Calculated properties

- SnGe$_{2}$SeTe$_{2}$ (Cm): PET-OMat-S (machine-learned potential) ΔE$_{f}$ -0.2 eV atom⁻¹
- Sr6AgCu (P-31c), Pd substituting for Ag, 1 in 4: SOGGA (remark: doubtful: it includes the strain energy of another functional's geometry) substitution energy E$_{sub}$ -0.9 eV